Calculated properties

We ran r2SCAN+SOC on AgZrPd2 (space group P63/mmc) and found that its formation energy is -0.44 eV/atom.
We ran DFT-HSE06 on CoCl₃ (space group P3̄1m) and found that its optical absorption threshold at 10 per micron is 3.303 eV, its optical reflectivity at a wavelength of 589 nm is 16.50 %, its n(589 nm) is 2.368, its Im(ñ) at 589 nm is 0.000, its n(193 nm) is 1.306 and its Im(ñ) at 193 nm is 0.800.